compound; symmetry; case; functional; remark; result; lab value
TaPt4S6Se4; P3m1; -; OFR2; -; density of states within about 0.4 eV of the Fermi level 0.201 states/eV per atom; -
Sn3CuAu2; R-3c; -; HSE; -; density of states within about 0.4 eV of the Fermi level 0.298 states/eV per atom; -
Ba3Al3CdAu4; Cm; -; WC; -; density of states within about 0.4 eV of the Fermi level 0.442 states/eV per atom; -
ZrTaMo2S8; Pmm2; -1% biaxial strain parallel to (010); GFN1-xTB (tight binding); doubtful: it relaxed to a cell whose proportions differ from the given one's by over 8%; "density of states within about 0.4 eV of the Fermi level 0.577 states/eV per atom; energy relative to the unstrained cell 1.915 meV/atom; mean in-plane stress, positive in tension -1.770 GPa"; -
Ir5Co; Amm2; ↑↑ spin arrangement; GGA-PBEsol; -; "density of states within about 0.4 eV of the Fermi level 1.286 states/eV per atom; spin polarisation near the Fermi level 1.82 %; largest spin moment on one atom 1.149 μB"; -
Hf3NbN4; C2/c; -; GGA-PBEsol; -; "density of states within about 0.4 eV of the Fermi level 0.310 states/eV per atom; energy relative to the Pmmm order -8.174 meV/atom"; -
Ti2SnMoS8; Pmm2; lattice fixed to that of Ti2VMoS8; DFT-LDA; -; density of states within about 0.4 eV of the Fermi level 0.489 states/eV per atom; -
Sc10CoRu; P-1; -; HSE; doubtful: the average over energy may be far from the value at the Fermi level itself, and can even change the other way; density of states within about 0.4 eV of the Fermi level 0.606 states/eV per atom; -
Zr2WTi2C5; R-3m; -; r²SCAN; -; density of states within about 0.4 eV of the Fermi level 0.228 states/eV per atom; -
Ta3NbAl12; Im-3m; -; r²SCAN; -; density of states within about 0.4 eV of the Fermi level 0.491 states/eV per atom; -
RbMoTeO6; P312; -; GGA-PBEsol; -; density of states within about 0.4 eV of the Fermi level 0.170 states/eV per atom; -
Y3Si; Pm-3m; -; GGA-PBEsol; -; density of states within about 0.4 eV of the Fermi level 1.087 states/eV per atom; -
TiCo6Ge6; P6/mmm; -; vdW-DF; -; density of states within about 0.4 eV of the Fermi level 0.932 states/eV per atom; -
copper zinc germanium sulfide; Ama2; lattice fixed to that of Cu2ZnSnS4; r²SCAN; -; density of states within about 0.4 eV of the Fermi level 0.320 states/eV per atom; -
CoPd5; P-62m; uud spin arrangement; GGA-PBEsol; -; "density of states within about 0.4 eV of the Fermi level 1.559 states/eV per atom; spin polarisation near the Fermi level -15.55 %; largest spin moment on one atom 2.177 μB; energy relative to the parallel start 80.56 meV per Co atom"; -
BaY2Se3; P-3m1; P-3m1-ordered; r²SCAN; -; density of states within about 0.4 eV of the Fermi level 0.392 states/eV per atom; -
Hf4NbFe5; P4/mmm; non-spin-polarized; BLYP; -; density of states within about 0.4 eV of the Fermi level 0.838 states/eV per atom; -
Hf2Sn3Se10; C2/m; -1.5% biaxial strain parallel to (001); r²SCAN+D3(BJ); -; "density of states within about 0.4 eV of the Fermi level 0.156 states/eV per atom; energy relative to the unstrained cell 3.255 meV/atom; mean in-plane stress, positive in tension -1.279 GPa"; -
UNi2B2C; I4/mmm; +1.5% strain applied along the [110] axis; PBEsol+SOC; -; "density of states within about 0.4 eV of the Fermi level 1.053 states/eV per atom; largest spin moment on one atom 0.702 μB; largest orbital moment on one atom, in size 0.658 μB"; -
Rh4CuNiAl6; C2/m; -; r²SCAN; -; "density of states within about 0.4 eV of the Fermi level 0.379 states/eV per atom; shear modulus (Hill average) 70.94 GPa; Young's modulus (Hill average) 189.3 GPa; Poisson's ratio (Hill average) 0.334; longitudinal speed of sound in a polycrystal 6.202 km/s; transverse speed of sound in a polycrystal 3.094 km/s"; -
HfZrTi2As2; I4mm; -; GGA-PBEsol; -; density of states within about 0.4 eV of the Fermi level 0.581 states/eV per atom; -
InGeSb; Cm; -; TM; -; density of states within about 0.4 eV of the Fermi level 0.418 states/eV per atom; -
Sc3C2Ge; P63/mmc; -2.25% biaxial strain in the (11-20) plane; r²SCAN; -; "density of states within about 0.4 eV of the Fermi level 0.579 states/eV per atom; energy relative to the unstrained cell 7.389 meV/atom; mean in-plane stress, positive in tension -3.850 GPa"; -
CrTi2HfC2N2; Cm; Cm configuration, 42% heteroatomic pairs; GGA-PBEsol; -; "density of states within about 0.4 eV of the Fermi level 0.380 states/eV per atom; spin polarisation near the Fermi level -4.51 %; largest spin moment on one atom 1.968 μB; energy relative to the Cm order with 29% unlike pairs -13.10 meV/atom"; -
MnGaGe; P4/nmm; ferromagnetic (001) planes stacked antiferromagnetically; GGA-PBEsol; -; "density of states within about 0.4 eV of the Fermi level 0.605 states/eV per atom; largest spin moment on one atom 1.701 μB; energy relative to the ferromagnetic start 7.49 meV per Mn atom"; MnGaGe (Cu2Sb type, P4/nmm): ordered moment = 1.66 μB (for Mn, M(I) site)
HfZr4Se5Te5; P3m1; +1.5% strain applied along the [1-100] axis; HSE; -; density of states within about 0.4 eV of the Fermi level 0.150 states/eV per atom; -
Hf3VO8; R-3m; -; AM05; -; "density of states within about 0.4 eV of the Fermi level 0.197 states/eV per atom; spin polarisation near the Fermi level 99.96 %; largest spin moment on one atom 1.052 μB"; -
MgPd4O8; R-3m; -; r²SCAN; doubtful: the cells may differ in a second way, such as a distortion that only some of them made, so their differences needn't come from the stated change; density of states within about 0.4 eV of the Fermi level 0.610 states/eV per atom; -
Ti8AsP3Sb4; I4/mmm; -; WC; -; density of states within about 0.4 eV of the Fermi level 0.658 states/eV per atom; -
TaRuSi; Pnma; -; GGA-PBEsol; -; density of states within about 0.4 eV of the Fermi level 0.603 states/eV per atom; -
La5Cd2Sn; I4/mcm; -; r²SCAN; -; density of states within about 0.4 eV of the Fermi level 1.167 states/eV per atom; -
TaNbN2; P-3m1; -; AM05; -; density of states within about 0.4 eV of the Fermi level 0.271 states/eV per atom; -